According to r²SCAN+rVV10, C6H8Cl4N4Pt (C2/c) has an average atomic basin volume of platinum from Bader analysis of 13.6 Å3, an average atomic basin volume of carbon from Bader analysis of 10.3 Å3, an average atomic basin volume of nitrogen from Bader analysis of 12.2 Å3, an average atomic basin volume of hydrogen from Bader analysis of 5.2 Å3 and an average atomic basin volume of chlorine from Bader analysis of 30.2 Å3.

According to r²SCAN, monoclinic Zr₃Pd₄Bi₄ (Pm) has a calculated band gap of 0.00 eV.